We ran rev-vdW-DF2 on the reaction HCOOH* → HCOO* + H* on Mo(110) precovered with 5.3 I per nm² (1.12 nm² cell) (remark: this method missed its lab check on clean surfaces' barriers; the layer rearranges into a higher form than its reference, and a lower one may exist; any barrier to entering the layer is left out) and found that its TS energy vs. gas-phase reactant is -0.54 eV.
We ran rev-vdW-DF2 on the reaction Ir(MeCp)(cod)* → Ir(cod)* + (MeCp)* on Ir(111) precovered with 5.0 O per nm² (1.61 nm² cell, cod: 1,5-cyclooctadiene) (remark: this method missed its lab check on clean surfaces' barriers; the barrier may be too high, as the path starts above the reactants' lowest state; any barrier to entering the layer is left out; the saddle is mainly another motion than the bond's breaking) and found that its TS energy vs. gas-phase reactant is -0.35 eV.
We ran RPBE//rev-vdW-DF2 on the reaction Ru(C6H6)(chd)* → Ru(chd)* + C6H6* on Ru(10-15) precovered with 11.8 H per nm² (1.69 nm² cell, chd: 1,3-cyclohexadiene) and found that its TS energy vs. gas-phase reactant is 0.68 eV.
When RhCl(CO)2* → RhCl(CO)* + CO* on Rh(211) precovered with 10.3 B atoms/nm² (A = 1.07 nm²) is calculated with optB88-vdW//rev-vdW-DF2 (remark: the same calculation in rev-vdW-DF2 missed its lab check on clean surfaces' barriers), the TS energy vs. gas-phase reactant is -3.81 eV and the transition-state destabilisation relative to the clean surface, both energies referenced to the gas (positive = less stable) is 0.47 eV.